First-principles data

Formula	System	Theory	Remark	Result
amorphous In-Ga-Zn oxide (In:Ga:Zn = 1:1:2)	Zn atom (bonded to 5 O; to 4 O without the defect; 4.00 Å from the defect) at an O vacancy holding one H (charge -1; as H on metal; the missing O was bonded to 1 In, 1 Ga and 2 Zn; nearest metals In at 1.7 Å, In at 2.1 Å, Zn at 2.2 Å, Ga at 2.7 Å and Zn at 3.2 Å)	DFT (r2SCAN)	not checked against measurements; a learned potential made the glass; metals trap two of the electrons, and in HSE06 such forms are almost never as stable as charge +1; includes a lasting rearrangement of the glass; without the cell's charged background, about 0.2 eV higher per unit of positive charge; with the core hole its sign may differ	initial-state zinc 1s core-electron binding energy minus its mean value in the film without defects 0.10 eV; initial-state Zn 1s core-level binding energy shift relative to the same atom in the defect-free structure -0.06 eV
bare RuAl(110)	surface Al atom (bonded to 6 Ru and 3 Al, and to O of the adsorbate; 0.1 Å above the adsorbate-free surface's top heavy atom) beside reacted Si(OEt)4 (split into C6H15O3Si (on Al and Ru) and C2H5O (on Al and Ru)), coverage 1.00 per nm²	RPBE ΔSCF on r²SCAN+rVV10 geometries	its lab check passed, but had no case like this; other products may be lower	Al 2p3/2 CLS relative to the substrate component 0.54 eV
hydroxylated α-Al2O3(0001), with 15.3 bridging OH per nm²	reaction O-H* + AlBr3 → O-AlBr2* + HBr (first ligand exchange), 1.37 nm² cell	rev-vdW-DF2//r²SCAN+rVV10	r2SCAN+rVV10 missed its lab check on barriers	surface reaction barrier from the adsorbed reactant, E_act 1.09 eV; ETS − E(separated reactants) -1.60 eV; activation energy of the reverse reaction starting from the adsorbed products 0.39 eV; effective energy barrier including the desorption step (largest climb from any state to any later state) 1.25 eV
amorphous SiO2 with 4.1×10¹⁴ OH/cm²	reaction O-[C4H12NSi]* + HfCp(NMe2)3 → O-Hf(C5H5)(NMe2)2* + [C4H12NSi]NMe2 (HfCp(NMe2)3 = (cyclopentadienyl)tris(dimethylamido)hafnium) at a full inhibitor layer of bis(dimethylamino)dimethylsilane (bound by SiMe2(NMe2)2 + H* → SiC4H12N* + C2H7N; 2.1 per nm²), less one molecule per cell,, A = 1.45 nm², P = 10 Pa	transition-state theory on rev-vdW-DF2//r²SCAN+rVV10	not checked against measurements; one patch of a glass that a learned potential made; the reference layer relaxed to a lower form; the slab has a lower form; with estimated vibrations	log10 of the net rate per site in s⁻¹ at 150 °C, ignoring competing reactions -21.1; log10 of the net rate per site in s⁻¹ at 250 °C, ignoring competing reactions -17.7; log10 of the net rate per site in s⁻¹ at 350 °C, ignoring competing reactions -15.3